Simulation summary

| crystal | symmetry | system | theory | remark | result |
|---|---|---|---|---|---|
| PtY5Te4 | I4/mmm, No. 139 | (110) facet, film 6.0 angstroms in thickness | PET-OMat-S (machine-learned potential) | - | surface energy per unit area 0.41 J m-2 |
| Pt2AgSe4 | P2/m | neutral Ag vacancy, 28-atom cell, from the pure elements | r2SCAN meta-GGA | - | E_form 0.86 eV |
| Al7GaSr2 | P-4m2, No. 115 | neutral aluminum vacancy (VAl) (site 4 of 5), supercell of 40 atoms | optB88-vdW | - | density of electronic states g(E) within roughly 0.4 eV on either side of the Fermi level 0.302 states/eV per atom |
| Zr2Ta2MoC5 | Imm2 | (010) surface, 6.8 Å film | r2SCAN+rVV10 | - | surface energy per unit area 1.83 J m-2 |
| MnPd12Sb3 | P4/mmm | neutral Pd vacancy (site 2 of 5), 32-atom cell | r2SCAN meta-GGA | - | density of electronic states g(E) within roughly 0.4 eV on either side of the Fermi level 0.419 states/eV per atom; spin polarization around the Fermi energy -5.38 %; total magnetic moment per cell 9.846 μ_B; maximum local spin moment 4.206 μ_B |
| Bi3In3Se3S5 | P1, No. 1 | - | r2SCAN meta-GGA | - | average volume per atom 28.3 Å3/atom |
| B20 CoSi | P213 | Hf substituting for Co, 25% Hf | r2SCAN meta-GGA | - | lattice parameter a 4.665 Å; doped-site bond distance d_avg, averaged over the 13 nearest neighbours 2.724 Å; ΔV/V (per-atom volumes) 20.03 % |
| Y8O3N | C222, No. 21 | - | DFT-LDA | doubtful: it includes the strain energy of another functional's geometry | ΔH_mix relative to Y2O (I41/amd) and Y2N (I41/amd) -11.81 meV atom⁻¹ |
| BiSn3Cu4 | Pmm2, No. 25 | - | DFT (PBEsol) | - | formation energy from the elements -0.02 eV per atom |
| Al8Fe5 | I-43m, No. 217 | substitutional antimony on the aluminum site (SbAl) (12-fold site), sublattice concentration 1/16 | HSE12 | - | density of electronic states g(E) within roughly 0.4 eV on either side of the Fermi level 0.253 states/eV per atom; spin polarization around the Fermi energy -9.68 %; maximum local spin moment 2.826 μ_B |
| MnCr2V | F-43m, No. 216 | neutral manganese vacancy (Vac_Mn), 32-atom host supercell, chemical potentials taken from the elemental phases | r2SCAN meta-GGA | doubtful | E_form 3.65 eV |
| RhPd3Y2Ge4 | C222, No. 21 | substitutional gold on the palladium site (AuPd) (4-fold site), sublattice concentration 1/9 | r2SCAN meta-GGA | - | lattice parameter a 5.788 Å; unit-cell parameter b 5.777 Å; unit-cell edge length c 10.83 Å; doped-site bond distance d_avg, averaged over the 4 nearest neighbours 2.568 Å; ΔV/V (per-atom volumes) 0.566 % |